DFT results

Ni3SbAs (space group Pnma, #62) by DFT-r2SCAN => formation energy -0.18 eV per atom